According to B2GP-PLYP-D3(BJ)//ωB97X-D3(BJ), the W(NH<sub>2</sub>) + F⁺ + 2e⁻ channel in the electron ionization of gas-phase WF(NH<sub>2</sub>) (remark: not checked against measurements; a ground state's spin is unsure) has a 0 K thermochemical limit for the reaction of 23.50 eV. At the PBE0-D3(BJ) level, gaseous SnMe3(dmae) (dmae: 2-dimethylaminoethoxo) shows a dipole moment of 2.39 D, a HOMO level of -6.43 eV, a calculated ΔE<sub>HOMO</sub>-LUMO of 6.06 eV, a zero-point correction of 662.6 kJ mol⁻¹, a molar entropy under standard conditions of pressure, 298 K of 529 J/(mol K) and a harmonic wavenumber of the most intense infrared absorption of 2956 1/cm.